First-principles data

Formula, Symmetry, Case, Theory, Result
Ga7P4Sb3, "R3m, rhombohedral", "+1.5% biaxial strain in the (11-20) plane, other dimensions held", PET-OMat-S (machine-learned potential), strain energy per atom 4.626 meV/atom; mean in-plane stress (negative in compression) 1.963 GPa
Ni13Co2, C2/m, -, PBEsol, mean atomic volume 10.4 A^3/atom
CuW6Ta, "P4/mmm, tetragonal", -, v2-sregTM, computed bandgap energy 0.00 eV
ZnMn8Nb3, "P3m1, trigonal", -, PET-OMat-S (machine-learned potential), ΔEf -0.15 eV/atom